Calculated properties

1. ThBiPo (P4/nmm): DFT (PBEsol) minimum eigenvalue of the electron-phonon resistivity tensor ρe-ph at 300 K 14.48 μΩ·cm, resistivity anisotropy ρ_max/ρ_min 21.06, electron-phonon resistivity at 77 K in the Ziman approximation 4.61 μΩ·cm, temperature coefficient of the phonon-limited resistivity at 300 K 0.34 % per K, Drude scattering time τ at 300 K 13.8 fs, PBEsol plasma energy 4.08 eV
2. Nb₂MoOs (Fm3̄m, no. 225): phonons alone in PBEsol, at 300 K 300 K mean free path of conduction electrons 17.9 nm
3. Li6B2H (P-6m2): r2SCAN meta-GGA mass per unit volume 0.84 g cm⁻³, energy above the lowest-energy combination of other phases 74 meV per atom, cohesive energy (E_coh) 2.83 eV atom⁻¹, density of states at the Fermi level 0.22 per eV per atom
4. LaNb₃Pb (P4/nmm, no. 129): r2SCAN meta-GGA ΔEf -0.17 eV atom⁻¹
5. Zr(SCN)₂Cl₂ (P1̄, no. 2): r2SCAN+D4 ΔEf -0.71 eV atom⁻¹
6. BaZrTeO6 (P312), temperature: 300: Boltzmann equation in PET-OMAD (on a structure that the potential relaxed and DFT didn't) average lattice thermal conductivity at 300 K from the Boltzmann transport equation with a machine-learned potential 3.10 W/m·K, lattice thermal conductivity along the most conductive direction at 300 K from the Boltzmann transport equation with a machine-learned potential 3.60 W/m·K, phonon thermal conductivity κph in the direction where it is lowest, from the Boltzmann equation with an ML potential at 300 K 2.10 W/m·K, highest-to-lowest directional ratio of lattice thermal conductivity κl at 300 K obtained by solving the BTE with a machine learning potential (MLP) 1.72, isotopically pure mean κL at 300 K (MLIP, BTE) 3.10 W/m·K, mean frequency-normalised phonon linewidth at 300 K from MLIP-based Boltzmann transport 1.8 %
7. pyrite-type palladium diarsenide: r2SCAN meta-GGA solar-weighted absorptance of a planar surface 42 %, plasmonic figure of merit −ε′/ε″ at 532 nm 0.00, reflectance at 532 nm 59 %, visible light transmittance of a film 10 nm thick 13 %, reflectance contrast between polarisations at 532 nm 0 points
8. Ge₂ICl₃ (P2₁/m, no. 11): r2SCAN+rVV10 ΔEf -0.76 eV atom⁻¹
9. Cu2BeHfTe4 (P-42m): r2SCAN meta-GGA ΔEf -0.47 eV atom⁻¹
10. ScAl₂B₆ (P6/mmm, no. 191): r2SCAN meta-GGA mass per unit volume 3.38 g cm⁻³, energy above the lowest-energy combination of other phases 38 meV per atom, cohesive energy (E_coh) 5.71 eV atom⁻¹, density of states at the Fermi level 0.18 per eV per atom
11. B33 ZrAl: r2SCAN, from the Fermi surface average unscreened plasma frequency 4.50 eV
12. Na2LuZn3Ge3 (P3m1): r2SCAN meta-GGA ΔEf -0.30 eV atom⁻¹
13. KScTe2 (R-3m), gap: own, wavelength: 589, thickness: 500: r2SCAN+rVV10 theoretical optical absorption edge minus bandgap 0.53 eV, theoretical Kane energy parameter of the lowest vertical band-to-band transition 1.94 eV, polarization anisotropy of the absorption onset 0.50 eV, absorption coefficient at 589 nm 15.78 per μm, theoretical maximum solar cell efficiency for a film 500 nm thick 17.8 %, n(589 nm) 3.44
14. Cs₂Re₂S₅ (R3̄c, no. 167): r2SCAN+rVV10 net magnetization 0.00 μB per atom
15. indium(I) tetrafluoroborate (I4₁/amd, no. 141): HSE06 hybrid DFT theoretical E_gap 5.34 eV
16. CsClO2 (Cmcm): r2SCAN meta-GGA average volume per atom 23.1 Å^3/atom
17. gallium monochloride (Cmcm, no. 63): r2SCAN+D4 average volume per atom 23.9 Å^3/atom
18. ThCr2Si2-type SrCo₂Si₂: DFT (PBEsol) average volume per atom 15.9 Å^3/atom
19. Ni₆HgIn₅ (Pmm2, no. 25): r2SCAN+rVV10 mass per unit volume 9.27 g cm⁻³, cohesive energy (E_coh) 3.79 eV atom⁻¹, density of states at the Fermi level 0.386 per eV per atom
20. LiMg3Pt2 (Pn-3m): r2SCAN+rVV10 mass per unit volume 6.73 g cm⁻³, energy above the lowest-energy combination of other phases 224 meV per atom, cohesive energy (E_coh) 3.70 eV atom⁻¹, density of states at the Fermi level 0.26 per eV per atom
21. LaBeSi (P6₃/mmc, no. 194): DFT (PBEsol) electron-phonon-coupling-weighted log-average phonon energy 20.3 meV, clean-limit London penetration depth 73 nm, superconducting coherence length in the clean limit 70 nm, spread of SC gap Δ(k) over the FS 71 %, λep⟨(ħω)²⟩ 500 meV²
22. Co₄As₃P₉ (R3, no. 146): HSE06 hybrid DFT theoretical Eg (direct) 0.70 eV
23. AuBi (P6₃/mmc, no. 194): PBEsol with the coupling to phonons Sommerfeld coefficient 3.14 mJ/(mol K²)
24. MgGa₂Ge₂O₈ (P3̄, no. 147): r2SCAN meta-GGA mass per unit volume 4.39 g cm⁻³, energy above the lowest-energy combination of other phases 69 meV per atom, cohesive energy (E_coh) 4.97 eV atom⁻¹